Computed values

At the r²SCAN + SOC level, holes in beta-Zn2P2O7 (C2/m) shows a Seebeck coefficient at 900 K and a carrier concentration of 1e+18 cm⁻³ of 709 uV/K, a Seebeck coefficient at 900 K and a carrier concentration of 1e+19 cm⁻³ of 511 uV/K, a Seebeck coefficient at 900 K and a carrier concentration of 1e+20 cm⁻³ of 315 uV/K and a Seebeck coefficient at 900 K and a carrier concentration of 1e+21 cm⁻³ of 137 uV/K.